Fe2Sn2Si (Cmme)
functional: r2SCAN
E_form: 0.16 eV per atom

Li2MnSc2O5 (C2/m)
functional: r2SCAN+U
E_form: -3.02 eV per atom

Li3Cd3Ga2Nb4O8 (P-3m1)
functional: r2SCAN
E_form: -1.96 eV per atom

wolframite-type gallium tantalate
functional: r2SCAN
E_form: -2.68 eV per atom

CsY2Au6 (P6/mmm)
functional: r2SCAN
E_form: -0.68 eV per atom

Y6Pt7Cu (R-3)
functional: r2SCAN
E_form: -1.18 eV per atom

Rb2TiO2(OH)2 (C2/c)
functional: HSE06
E_form: -2.01 eV per atom

gallium(III) sulfide (Cmc2_1)
functional: r2SCAN+rVV10
E_form: -0.79 eV per atom
lab value: Ga2S3 (Cc): formation enthalpy = -122.8 kcal/mol (298 K)

IrPtAlSi3 (R3m)
functional: r2SCAN
E_form: -0.65 eV per atom

SnB3O6 (Pa-3)
functional: r2SCAN
E_form: -2.24 eV per atom

La2MgSiO6 (R-3)
functional: HSEsol
E_form: -3.40 eV per atom

LiSrCaAlO4 (P2_1)
functional: r2SCAN+rVV10
E_form: -3.02 eV per atom

Bi16CuZr15O56 (P1)
functional: r2SCAN
E_form: -2.47 eV per atom

GeWO4 (Cmmm)
functional: HSE06
E_form: -1.72 eV per atom

LiDyOF2 (Cmcm)
functional: r2SCAN
E_form: -3.76 eV per atom

SnTe (Pnma)
functional: rev-vdW-DF2
E_form: -0.28 eV per atom
lab value: SnTe (Fm-3m): formation enthalpy = -60.7 kJ/mol (298 K)

Sr2SnGe3(PO4)6 (P-1)
functional: r2SCANh
E_form: -2.38 eV per atom

BaY3Si4 (Pmmn)
functional: r2SCAN
E_form: -0.78 eV per atom

BaCu2Si (Pmmn)
functional: r2SCAN
E_form: -0.29 eV per atom

Zn8Hf12N9 (P-3)
functional: r2SCAN
E_form: -1.19 eV per atom

ordered CdSe0.5S0.5 (I4_1/amd)
functional: r2SCAN
E_form: -0.69 eV per atom

Sr5BiCuTi5O18 (P3)
functional: r2SCAN
E_form: -3.01 eV per atom

La4V3SiO16 (P1)
functional: r2SCAN+U
E_form: -3.17 eV per atom

GaAlAs2O8 (P-1)
functional: r2SCAN+rVV10
E_form: -1.95 eV per atom